We ran HSE06 ΔSCF on r²SCAN+rVV10 geometries on a surface Zn atom (bonded to 4 O; 1.3 Å below the adsorbate-free surface's top heavy atom; one of 2 alike) beside the adsorbed product of the step O-H* + InCp → O-In* + CpH on hydroxylated wurtzite ZnO(0001) with a bridging OH density of 5.6 × 10¹⁴ cm⁻² (coverage 0.92 per nm²) (remark: its lab check passed, but had no case like this; the slab has an unscreened polarization field; the slab's own field lowers the top's lines by roughly 0.2 eV against the substrate's; its calibration, in a metal, may not carry over; the product may have lower forms) and found that its Zn 2p3/2 binding energy (referenced to the vacuum level of the adsorbate-free surface, calibrated to one measured line) is 1024.46 eV.

When a Zn atom (bonded to 3 Co of the surface) of the adsorbed product of the step ZnEt* → Zn* + Et* (earlier: ZnEt2 dissociates at its bond to Et) on uncovered (0001) face of cobalt (coverage 1.19 per nm²) is calculated with PBEsol ΔSCF on r²SCAN+rVV10 geometries (remark: its lab check passed, but had no case like this; its calibration, in a metal, may not carry over; the product may have lower forms), the Zn 2p3/2 binding energy (referenced to the Fermi level, calibrated to one measured line) is 1021.28 eV.